Simulation summary

Formula, Space group, Case, Functional, Remark, Surface energy [J/m²]
Cs2TeO4, Pnma, (210) surface, r2SCAN+rVV10, -, 0.35
Bi₃GeS₆ (2 0 1), Cmc2₁, -, r2SCAN+rVV10, -, 0.28
ScTi₃N₄ (scandium titanium nitride), R3̄m, (011̄8) surface plane, r²SCAN, -, 1.47
Sr₂Mg₁₇ intermetallic, R3̄m, (0001) surface plane, r2SCAN+rVV10, -, 0.81
Ag₂O₉P₃ (101̄1), P6₃/mcm, -, r²SCAN, -, 0.46
Ti6PtSb, Pm-3, (100) surface, PBEsol, -, 1.97
YIn2Sn, P4/mmm, (221) surface, r²SCAN, -, 0.68
GeMg₂N₂ (2 1 0), P4₂/mbc, -, PBEsol, -, 1.16
312 MAX phase C₂Hf₃Sn (101̄0), -, -, r²SCAN, -, 1.94
Ti₂IrGa₃ intermetallic, P6₃/mmc, (0001) surface plane, r²SCAN, -, 1.42
cinnabar-type mercury(II) selenide (101̄0), -, -, r2SCAN+rVV10, -, 0.32
ZnSnBi₂ intermetallic, I4̄2d, (1 0 0) surface plane, r2SCAN+rVV10, -, 0.61
Lu₂Mo₄O₁₅ (lutetium molybdenum oxide), P2₁/c, (1 1 1) surface plane, r²SCAN, -, 0.54
Ca₅Ge₂N₆ (1 1 1̄), C2/c, -, r²SCAN, -, 1.06
Sb₅Si₃Zr₄ (0 0 1), P4̄2m, -, r²SCAN, -, 0.83
LaPtSi₂ (lanthanum platinum silicide), Cmcm, (1 3 1) surface plane, r²SCAN, -, 1.26
stannite-type CuGaS₄Zn₂ (1 1 0), -, -, r²SCAN, -, 0.56
Al₄C₄Si (0 0 1), Pnma, -, r²SCAN, -, 1.95
Hf15HgC8N8, P1, (010) surface, r²SCAN, -, 1.72
KAg₃Te₂ (potassium silver telluride), C2/m, (1 1 2̄) surface plane, r2SCAN+rVV10, -, 0.42
BaNiO₆Te (101̄1), P312, no spin, r2SCAN+U, may be polar, 1.05
Rb3Li(O2)4, I4/mmm, (211) surface, r²SCAN, -, 0.23
NaLi₂Sb (sodium lithium antimonide), Fm3̄m, (1 1 1) surface plane, r2SCAN+rVV10, may be polar, 0.76
NaAg₈Al₄ intermetallic, I4/mmm, (1 1 0) surface plane, r²SCAN, -, 1.01